DFT results

crystal, space group, case, functional, remark, ²⁹Si isotropic hyperfine coupling constant [MHz], anisotropic ²⁹Si hyperfine constant b (A∥ = a + 2b) [MHz]
alpha-quartz SiO2, "P3_221, trigonal", "Sn incorporated on the Si sublattice adjacent to C incorporated on the Si sublattice, charge +1, spin 1/2, about C1 symmetry, nucleus: Si with 4 O at 1.61 to 1.62 Å, 3.44 Å from the atom with the most spin", r²SCAN on HSE06 geometries, the isotropic part lacks core polarization, 2.56, -0.55
β-Si3N4, "P6_3/m, hexagonal", "antisite Si on the N sublattice, charge +2, spin 1/2, on the N site with 3 Si at a mean 1.73 Å, about C1 symmetry, nucleus: Si with 1 N at 1.88 Å and 3 Si at 2.21 to 2.33 Å, part of the defect and with the most spin", DD-PBE0 on HSE06 geometries, the isotropic part lacks core polarization, 20.6, -59.2
diamond cubic Si, -, "Cr in an interstitial position adjacent to a substitutional B impurity, charge +1, spin 2, about Cs symmetry, nucleus: Si with 4 Si at 2.36 to 2.42 Å and 1 Cr at 2.82 Å, 2.82 Å from the atom with the most spin, mean of 2 alike", DD-PBE0 on HSE06 geometries, the isotropic part lacks core polarization, -2.48, -1.73
4H-SiC, "P6_3mc, hexagonal", "C-site vacancy adjacent to P incorporated on the Si sublattice, 4H polytype, charge 0, spin 1/2, on the quasi-cubic site of C and the quasi-cubic site of Si, about Cs symmetry, nucleus: Si with 3 C at 1.89 Å, with the most spin", DD-PBE0 on HSE06 geometries, the isotropic part lacks core polarization, -423, -47.7
m-HfO2, -, "native O interstitial adjacent to Si incorporated on the Hf sublattice, charge -1, spin 1/2, about C1 symmetry, nucleus: Si with 4 O at 1.63 to 1.66 Å, part of the defect, 3.09 Å from the atom with the most spin", r²SCAN on HSE06 geometries, this charge is never the stable one; the isotropic part lacks core polarization, 7.38, -2.31
Si2N2O, Cmc21, "vacancy of Si, charge -3, spin 1/2, about C1 symmetry, nucleus: Si with 3 N at 1.63 to 1.77 Å and 1 O at 1.65 Å, 3.01 Å from the atom with the most spin", DD-PBE0 on HSE06 geometries, the isotropic part lacks core polarization, 8.72, 0.42